First-principles data

formula  space group  system  functional  remark  result  measured
Na2BeB2O5  C2/c  oxygen monovacancy, Wyckoff site 8f, x = 0.16, y = 0.33, z = 0.66  r²SCAN with HSE06 band edges  further charges may be stable  E_ZPL (hole capture, initial charge 0) 3.49 eV; relaxation energy E_rel (hole capture, initial charge 0) 1.87 eV; average vibrational quantum for hole capture by a center of charge 0 93 meV; lower limit of the Huang-Rhys parameter for hole capture at q = 0 20.1; ΔEb (classical, nonradiative hole capture, q = 0) 0.35 eV; emission peak energy for radiative hole capture in charge state 0 1.62 eV  -
wakefieldite (yttrium orthovanadate)  -  interstitial yttrium  r²SCAN with HSE06 band edges  further charges may be stable  E_ZPL (hole capture, initial charge +2) 2.75 eV; relaxation energy E_rel (hole capture, initial charge +2) 0.98 eV; emission peak energy for radiative hole capture in charge state +2 1.78 eV; emission FWHM at 300 K for hole capture in charge state +2 0.67 eV  -
Y3Cu3Sb4  I-43d  Sn on Sb's site, in the growth that favours it most  r²SCAN with HSE06 band edges  -  defect formation energy at mid-gap 0.89 eV  -
triclinic CaSi2O5  -  carbon replacing oxygen, on the 2i (0.07, 0.2, 0.39) site  r²SCAN with HSE06 band edges  further charges may be stable  emission FWHM at 300 K for hole capture in charge state -1 0.76 eV  -
SrGa2As2O7  R32  oxygen monovacancy, Wyckoff site 3b, x = 0, y = 0, z = 0.5  r²SCAN with HSE06 band edges  further charges may be stable; The perfect crystal gains by a distortion that a defect or a carrier set off in another calculation, so it is probably unstable at 0 K, and these numbers are for the undistorted form  (+2/0) defect level above the top of the valence band 0.99 eV; (+2/0) defect level below the bottom of the conduction band 4.38 eV  -
Cs3BiO3  P213  (100) surface, ending in Cs2O over O, from the bulk band edges  HSE06  -  VBM depth below vacuum 4.1 eV  -
stannite-type copper zinc germanium sulfide  -  lithium replacing zinc  HSE06  -  (0/-1) defect level above the top of the valence band 0.09 eV; (0/-1) defect level below the bottom of the conduction band 1.55 eV  -
Yb2O2(CN2)  P-3m1  (0001) surface, ending in O over Yb, from the bulk band edges  HSE06  -  VBM depth below vacuum 7.1 eV  -
silicon monotelluride  R-3m  -  r²SCAN+rVV10  -  total DOS at the Fermi energy calculated with SOC 0.06 per eV per atom  -
dicalcium hexaborate  P2_1/c  interstitial boron  r²SCAN with HSE06 band edges  further charges may be stable  number of unpaired electrons per defect of charge +3 0.00; number of unpaired electrons per defect of charge +1 0.00; number of unpaired electrons per defect of charge -1 0.00; number of unpaired electrons per defect of charge -2 1; number of unpaired electrons per defect of charge -3 0.00  -
kyanite-type Al2GeO5  P-1  nitrogen replacing oxygen, on the 2i (0.25, 0.51, 0.73) site  HSE06  further charges may be stable  (0/-1) defect level above the top of the valence band 2.99 eV; (0/-1) defect level below the bottom of the conduction band 3.05 eV  -
V0.875Ti0.125O2  Pmma  random-alloy phase  r²SCAN+U  The cell didn't keep the structure that is given, since the atoms of one kind of site moved 0.17 Å together, so its values are those of a distorted form  mean magnitude of ms(V) inside atomic spheres 0.82 μ_B  -
h-boron nitride  P6_3/mmc  complex formed by a nitrogen antisite on the boron site and a boron monovacancy  HSE06  -  (+1/0) defect level above the top of the valence band 1.85 eV; (+1/0) defect level below the bottom of the conduction band 3.70 eV; (0/-1) defect level above the top of the valence band 3.33 eV; (0/-1) defect level below the bottom of the conduction band 2.22 eV; (-1/-2) defect level above the top of the valence band 3.92 eV; (-1/-2) defect level below the bottom of the conduction band 1.63 eV  -
AgCuNi2F8  Cmmm  (010) face, F termination above F and AgCuNi2F4  r2SCAN  -  workfunction 7.5 eV  -
Co21Ga0.5Ti1.5B6  Fm-3m  random-alloy phase  r2SCAN  -  mean magnitude of ms(Co) inside atomic spheres 1.38 μ_B; mean magnitude of ms(Ti) inside atomic spheres 0.40 μ_B; mean magnitude of ms(B) inside atomic spheres 0.09 μ_B  -
theta-alumina  -  magnesium replacing aluminum  HSE06  -  (+1/0) defect level above the top of the valence band 0.18 eV; (+1/0) defect level below the bottom of the conduction band 6.39 eV; (0/-1) defect level above the top of the valence band 0.57 eV; (0/-1) defect level below the bottom of the conduction band 6.00 eV  Al2O3 (sapphire, R-3c): defect level above the valence band = 0.7 eV (single crystal, for Mg, 220 to 300 K, acceptor, thermal energy to free trapped hole, compensated crystals after UV excitation, thermal recombination kinetics)